Simulation summary

antiperovskite Sc3InN in Pm-3m by DFT-PBEsol → room-temperature resistivity 19.6 uOhm cm
AuGeAs in Cc by DFT-HSE06 → calculated energy band gap 0.42 eV
ZnAl₂ intermetallic in Immm by DFT-r2SCAN → cell volume per atom 15.6 Å3/atom
Ga2GeS4 in P2 by r2SCAN+rVV10 → net magnetization 0.00 Bohr magnetons per atom
In₂AgPS₂ in I4̄m2 by r2SCAN+rVV10 → CBM effective mass 0.12 m_0
CaC2-type LaC₂ by DFT-r2SCAN → minimum over directions of the r2SCAN phonon-limited resistivity ρ at 300 K 11.63 uOhm cm, resistivity anisotropy ρ_max/ρ_min (r2SCAN) 1.74, phonon-limited electrical resistivity at 77 K from the Ziman formula 2.25 uOhm cm, r2SCAN phonon-limited TCR at 300 K 0.39 % per K, τ_Drude (300 K, r2SCAN) 9.2 fs, intraband plasma energy at the r2SCAN level 5.73 eV
sodium oxide Na₁₆O₇ in Fm3̄m by DFT-r2SCAN → ρ_calc 2.28 g/cm^3, E_hull (compound itself excluded from the hull) 53 meV atom⁻¹, energy of cohesion 2.80 eV/atom
sodium lutetium iodide Na₃LuI₆ in C2 by DFT-HSE06 → calculated lowest direct bandgap 4.46 eV